First-principles data

ordered Sn₀.₂₅Ge₀.₂₅Si₀.₅O₂ (P4̄), neutral Vac_{Sn} defect, 48-atom simulation cell, with respect to the elemental phases | WC (remark: doubtful: it includes the strain energy of another functional's geometry) | E_f 8.34 eV
ZrCrAlC (P-6m2) | DFT-r2SCAN | calculated energy gap 0.00 eV
LaBS3 (C2/m), Zn substituting for B, 1 in 8 | DFT-PBEsol | substitution energy 1.04 eV
BaAgGa3 (I4mm), neutral Ba vacancy, 25-atom cell | DFT-r2SCAN | DOS within ~0.4 eV of EF 0.421 states/eV per atom
ordered YAs₀.₅Sb₀.₅(112̄0) surface (P6₃/mmc), 4.2-Å-thick slab | DFT-r2SCAN | calculated energy gap 1.09 eV
Pt2Al3 (P-3m1) | DFT-PBEsol | DOS within ~0.4 eV of EF 0.196 states/eV per atom
ordered Cs₀.₅K₀.₅ZnSb₀.₂₅P₀.₇₅ (Cm) | DFT-r2SCAN (remark: doubtful) | electron band mass 0.44 m₀
CdCl₂ (R3̄m), free-standing 2D crystal, 5L | DFT (LDA) | ionization potential 8.07 eV